First-principles data

r²SCAN predicts that a (110)-oriented surface of tetragonal TiPt8 [I4/mmm, no. 139] has a work function Φ of 5.39 eV. r²SCAN gives the (041) surface of Hf2NbAl [Cmcm] a surface energy per unit area of 2.13 J m⁻². r²SCAN gives hexagonal CeCuIn [P-62m, no. 189] an enthalpy of formation of -0.40 eV/atom. r2SCAN+rVV10 gives monoclinic Sb3Te2S2 [C2/m, no. 12] a ρ of 5.49 g/cm^3, a decomposition energy ΔE_d (compound minus competing phases) of 120 meV atom⁻¹, a cohesive energy of 2.86 eV/atom and an electronic DOS g(E_F) of 0.24 per eV per atom. AFQMC on cohesion (with the RPA's size correction) predicts that CuIn3P2Te2 [P-4m2] has an AFQMC cohesive energy of 3.25 eV/atom and a correlation share of E_coh of 49.6 %. r2SCAN+U predicts that a (001)-oriented surface of monoclinic AgFe(SeO4)2 [C2/m, no. 12] (remark: may be polar) has a surface energy per unit area of 0.78 J m⁻². diffusion Monte Carlo on cohesion (with LDA's fixed nodes, against r2SCAN) predicts that orthorhombic Cs3PSe4 [Pnma, no. 62] has a cohesive energy correction ΔE_coh from diffusion quantum Monte Carlo of 0.04 eV/atom. r²SCAN gives the (1-10) surface of CaH4As2O8 [P-1] a surface energy per unit area of 0.41 J m⁻². r2SCAN+U predicts that monoclinic Ce4Mn4O11 [Pm, no. 6] (remark: the magnetic order is undecided) has a largest atomic magnetic moment of 4.01 μ_B, a magnetization of 0.19 T and an energetic preference for ferromagnetism over the lowest-lying alternative ordering of -22 meV per magnetic atom. r²SCAN gives tetragonal ZnBe3O4 [I-42m, no. 121] a net magnetic moment μ of 0.00 μ_B/atom. r²SCAN predicts that hexagonal Fe3SnSi2 [P6/mmm, no. 191] has a ρ of 6.52 g/cm^3, a decomposition energy ΔE_d (compound minus competing phases) of 163 meV atom⁻¹, a cohesive energy of 4.47 eV/atom and an electronic DOS g(E_F) of 0.54 per eV per atom. r²SCAN predicts that orthorhombic K2CuVS4 [Fddd, no. 70] has a bulk modulus B of 23 GPa. r²SCAN predicts that InO(OH) [Pmn21] has an enthalpy of formation of -1.58 eV/atom. r2SCAN+rVV10 gives hexagonal GdRhZn4 [P-6m2, no. 187] an enthalpy of formation of -0.46 eV/atom. r2SCAN+U gives tetragonal ScV2O4 [I4_1/amd, no. 141] an enthalpy of formation of -2.90 eV/atom. r2SCAN+rVV10 predicts that trigonal CaCd2P2 [P-3m1, no. 164] has a bulk modulus B of 65 GPa.